PET-OMAD-S (machine-learned potential) predicts that intermetallic MgCdTa₂Cu₈ [P4̄m2, tetragonal] has an alloy formation enthalpy from the F4̄3m parent compounds MgTaCu₄ and CdTaCu₄ of -2.385 meV/atom.